1. FeNi3Ge4 [Pm, #6]: r2SCAN largest atomic moment 1.75 μB, magnetisation 0.00 T, size of the spin polarisation at Fermi level 0.00 %, lead of parallel spins over the best other order -5 meV per magnetic atom
2. NbRuIn2Sn3 [Pmmm]: r2SCAN largest atomic moment 0.44 μB, magnetisation 0.00 T, size of the spin polarisation at Fermi level 0.00 %, lead of parallel spins over the best other order -10 meV per magnetic atom
3. Y3VPd12 [Im-3m]: r2SCAN largest atomic moment 1.87 μB, magnetisation 0.00 T, size of the spin polarisation at Fermi level 0.00 %, lead of parallel spins over the best other order -119 meV per magnetic atom
4. ZrTiO3 [C2, #5]: r2SCAN+U largest atomic moment 1.12 μB, magnetisation 0.00 T, lead of parallel spins over the best other order -81.9 meV per magnetic atom
5. In2CrO3 [Cm, #8]: r2SCAN+U (remark: the magnetic order is undecided) largest atomic moment 2.45 μB, magnetisation 0.40 T, size of the spin polarisation at Fermi level 4 %, lead of parallel spins over the best other order 0.0 meV per magnetic atom
6. CaMnFeNbN4 [P-421m, #113]: r2SCAN largest atomic moment 3.06 μB, magnetisation 0.00 T, lead of parallel spins over the best other order -160 meV per magnetic atom
7. GeIr2O6 [P-31m]: r2SCAN (remark: the magnetic order is undecided) largest atomic moment 0.49 μB, magnetisation 0.21 T, size of the spin polarisation at Fermi level 100 %, lead of parallel spins over the best other order 1 meV per magnetic atom
8. Ra2BaIrO6 [P-1]: r2SCAN (remark: the magnetic order is undecided) largest atomic moment 1.21 μB, magnetisation 0.04 T, lead of parallel spins over the best other order -29 meV per magnetic atom
9. BaCu3O4 [Cmmm, #65]: HSE06 largest atomic moment 0.69 μB, magnetisation 0.00 T, lead of parallel spins over the best other order -103 meV per magnetic atom
10. ZrMnB4 [Pbam, #55]: r2SCAN largest atomic moment 1.83 μB, magnetisation 0.00 T, size of the spin polarisation at Fermi level 0.00 %, lead of parallel spins over the best other order -7.6 meV per magnetic atom
11. BiSc2F3 [Cmcm, #63]: r2SCAN+rVV10 (remark: the magnetic order is undecided) largest atomic moment 0.08 μB, magnetisation 0.01 T, size of the spin polarisation at Fermi level 61 %
12. CoWO3(CO3) [P21/c]: r2SCAN+U+rVV10 largest atomic moment 2.59 μB, magnetisation 0.00 T, lead of parallel spins over the best other order -2 meV per magnetic atom
13. ZrVSi [P4/nmm]: r2SCAN (remark: the magnetic order is undecided) largest atomic moment 0.33 μB, magnetisation 0.00 T, size of the spin polarisation at Fermi level 0.00 %, lead of parallel spins over the best other order -0.3 meV per magnetic atom
14. FePdSnGeS4 [P-1, #2]: r2SCAN+rVV10 largest atomic moment 3.31 μB, magnetisation 0.00 T, size of the spin polarisation at Fermi level 0.00 %, lead of parallel spins over the best other order -22 meV per magnetic atom
15. Ti5Fe3Rh5Sn5 [I-4m2, #119]: LDA largest atomic moment 1.33 μB, magnetisation 0.00 T, size of the spin polarisation at Fermi level 0.00 %, lead of parallel spins over the best other order -26 meV per magnetic atom
16. Cu2IrO5 [C2/c]: r2SCAN largest atomic moment 0.57 μB, magnetisation 0.09 T, size of the spin polarisation at Fermi level 24 %, lead of parallel spins over the best other order -27 meV per magnetic atom